{"formula": "tetragonal LaNiSiN", "sg": "P4/nmm", "xc": "LDA", "density of states within about 0.4 eV of the Fermi level [states/eV per atom]": 0.465}
{"formula": "tetragonal ordered Fe2NiAl0.5Ga0.5", "sg": "P-4m2", "case": "1:1 superlattice", "xc": "WC", "density of states within about 0.4 eV of the Fermi level [states/eV per atom]": 0.684, "spin polarisation near the Fermi level [%]": -23.73, "largest spin moment on one atom [μB]": 2.597}
{"formula": "orthorhombic FePtMn2Co2Ni2", "sg": "Amm2", "case": "1:1 superlattice", "xc": "TM", "density of states within about 0.4 eV of the Fermi level [states/eV per atom]": 1.218, "spin polarisation near the Fermi level [%]": 5.08, "largest spin moment on one atom [μB]": 2.957}
{"formula": "Sc2NiRuGa2", "sg": "Pmma", "case": "1 + 1 superlattice", "xc": "LDA", "density of states within about 0.4 eV of the Fermi level [states/eV per atom]": 0.821}
{"formula": "monoclinic Ni4In3Sn3", "sg": "P2/c", "case": "2:2 superlattice", "xc": "PBEsol", "density of states within about 0.4 eV of the Fermi level [states/eV per atom]": 0.411, "shear modulus (Hill average) [GPa]": 37.55, "Young's modulus (Hill average) [GPa]": 100.7, "Poisson's ratio (Hill average)": 0.341, "longitudinal speed of sound in a polycrystal [km/s]": 4.210, "transverse speed of sound in a polycrystal [km/s]": 2.069}
{"formula": "Pd2NiPtSi2", "sg": "P-4m2", "case": "1 + 1 superlattice", "xc": "HSE06", "density of states within about 0.4 eV of the Fermi level [states/eV per atom]": 0.130}
{"formula": "MoFeIr2", "sg": "P4/mmm", "xc": "HSE06", "density of states within about 0.4 eV of the Fermi level [states/eV per atom]": 0.451}
{"formula": "orthorhombic Zr2CoNiGe2", "sg": "Pmc2_1", "case": "1:1 superlattice", "xc": "MS-B86bl", "density of states within about 0.4 eV of the Fermi level [states/eV per atom]": 0.638}
{"formula": "monoclinic VAgAu", "sg": "Cm", "case": "1:1 superlattice", "xc": "MS-B86bl", "density of states within about 0.4 eV of the Fermi level [states/eV per atom]": 0.600}
{"formula": "tetragonal Os4Ga", "sg": "I4/m", "xc": "WC", "density of states within about 0.4 eV of the Fermi level [states/eV per atom]": 0.969}
{"formula": "orthorhombic AgAlSe2 (silver aluminium selenide)", "sg": "Pmn2_1", "xc": "PBEsol", "density of states within about 0.4 eV of the Fermi level [states/eV per atom]": 0.046}
{"formula": "rhombohedral BaNi2Ga", "sg": "R-3m", "xc": "optPBE-vdW", "density of states within about 0.4 eV of the Fermi level [states/eV per atom]": 0.690}